crystal & symmetry & theory & result \\
\hline
S₂I₂O₁₁ & Pna2₁, orthorhombic & r2SCAN+rVV10 shifted to the HSE06 gap & refractive index in the long-wavelength limit 1.89; electronic dielectric constant 3.59; index of refraction at 589 nm 1.94; Δn(λ → ∞) 0.091; birefringence at a wavelength of 589 nm 0.106; Abbe number 25 \\
RbAcPtO₃ & C2/m, monoclinic & DFT-HSE06 & calculated VBM–CBM gap 2.04 eV \\
Sr₂LaGa₁₁O₂₀ & Cm, monoclinic & r2SCAN shifted to the HSE06 gap & n(589 nm) at 9° from the a axis 1.82; n (E ∥ b, λ = 589 nm) 1.83; RI at 589 nm (close to the ab-plane normal) 1.86 \\
Ba₂RhAg & R3m, rhombohedral & r2SCAN+rVV10 & electric field gradient Vzz at Rh 5.30 ×10²¹ V/m²; asymmetry parameter η of the Rh EFG tensor 0.00; electric field gradient Vzz at Ag 11.7 ×10²¹ V/m²; asymmetry parameter η of the Ag EFG tensor 0.00 \\
Sn & I4₁/amd, tetragonal & DFT-r2SCAN & width of the hyperbolic region 0.00 eV; mean imaginary dielectric constant ε₂ due to interband transitions at wavelengths of 800 to 2500 nm 58 \\
LiSc(BH₄)₄ & Ccc2, orthorhombic & DFT-HSE06 & calculated minimum direct band gap 6.18 eV; calculated band gap in the presence of spin-orbit coupling 6.16 eV \\
Hf4TiPd & P4/mmm & DFT-r2SCAN & bulk modulus K 107 GPa \\
RbKRuBr6 & C2 & r2SCAN+rVV10 & ΔHf -1.03 eV/atom \\